Simulation summary

| Formula | Symmetry | System | Method | Remark | Result |
|---|---|---|---|---|---|
| HfCuGa | #189 | - | r2SCAN+SOC | - | atomic volume 15.8 A^3/atom |
| LaAu4Pb3 | P4/mmm | - | HSE06 | - | formation energy from the elements -0.24 eV per atom |
| Cd<sub>5</sub>Mg<sub>2</sub>Te<sub>7</sub> | #160 | uniaxial [0001] strain of -2.4% | PET-OMat-S (machine-learned potential) | - | atomic volume 35.4 A^3/atom |
| TiW3S7Se | P3m1 | - | r2SCAN+D3(BJ) | - | formation energy from the elements -1.03 eV per atom |
| PtCoNi2B4 | Pm | - | PBEsol | - | mean bond length between the Pt site and its 7 nearest neighbours 2.274 angstrom |
| LiAgAl<sub>2</sub>Se<sub>4</sub> | #121 | - | BLYP | without LO-TO splitting | maximum zone-center phonon frequency (no LO-TO splitting) 385 1/cm |
| C<sub>24</sub>H<sub>56</sub>BiI<sub>9</sub>N<sub>4</sub> | #2 | uniaxial [010] strain of +3%, laterally clamped | HSE06 | - | conduction-band effective mass 5.74 m_0 |
| GeCO<sub>4</sub> | #82 | - | optB86b-vdW | - | atomic volume 10.9 A^3/atom |
| Ag<sub>3</sub>AsSSe<sub>3</sub> | #8 | - | HSE06 | - | calculated E<sub>gap</sub> 0.83 eV |
| PdAgZnAl | F-43m | - | HSE06 | - | N(E) within ~0.4 eV of E<sub>F</sub> 0.239 states/eV per atom |
| Co<sub>2</sub>Ni<sub>3</sub>Al<sub>3</sub> | #38 | at 7.5 GPa | BEEF-vdW | - | N(E) within ~0.2 eV of E<sub>F</sub> 0.658 states/eV per atom; spin polarization near the Fermi level -52.86 %; maximum site-projected spin moment 0.868 μ_B |
| Mo<sub>2</sub>PtS<sub>6</sub> | #164 | keeping the Zr<sub>2</sub>PtS<sub>6</sub> lattice | HSE06 | - | N(E) within ~0.2 eV of E<sub>F</sub> 0.215 states/eV per atom |
| In<sub>3</sub>PAs<sub>2</sub> | #44 | ε<sub>biax</sub> = +1.6% in the (001) plane, all other strains zero | PBEsol | - | E<sub>strained</sub> − E<sub>unstrained</sub> 5.354 meV per atom; average in-plane stress (σ<sub>xx</sub> + σ<sub>yy</sub>)/2 (tensile > 0) 1.922 GPa |
| ordered MnSi<sub>0.5</sub>Ge<sub>0.5</sub> | #4 | - | PET-OMat-S (machine-learned potential) | without LO-TO splitting | maximum zone-center phonon frequency (no LO-TO splitting) 404 1/cm |
| Hf<sub>5</sub>NbAl<sub>2</sub>C<sub>4</sub> | #156 | - | PET-OMAD-S (machine-learned potential) | - | formation energy from the elements -0.81 eV per atom |
| ordered In<sub>0.625</sub>Ga<sub>0.375</sub>As | #25 | Pmm2 ordering, 38% unlike pairs | HSE06 | - | calculated E<sub>gap</sub> 0.56 eV |
| SiGe<sub>4</sub>C<sub>3</sub> | #121 | - | vdW-DF | - | atomic volume 15.3 A^3/atom |
| Sn<sub>3</sub>WN<sub>6</sub> | #36 | - | PET-OMAD-S (machine-learned potential) | - | atomic volume 12.7 A^3/atom |
| NiRu | #221 | keeping the NiCu lattice | HSE06 | - | net magnetic moment μ 0.00 μB per atom |
| cubic NaTaO3 | Pm-3m | - | PBEsol+U | doubtful | conduction-band effective mass 0.39 m_0 |
| SbSe<sub>2</sub> | #12 | starting from the C2 structure | rev-vdW-DF2 | - | atomic volume 27.0 A^3/atom |
| Y<sub>2</sub>S<sub>2</sub>Te | #139 | - | HSE06 | - | calculated E<sub>g</sub> (direct) 1.745 eV; median photon energy of the optical transitions 4.623 eV |
| CHP<sub>5</sub>O<sub>3</sub> | #9 | - | PBE0 | - | calculated E<sub>gap</sub> 2.26 eV |
| POCl<sub>3</sub> | #31 | at 3 GPa | evGW@r2SCAN | - | calculated E<sub>g</sub> (direct) 9.003 eV; median photon energy of the optical transitions 14.81 eV |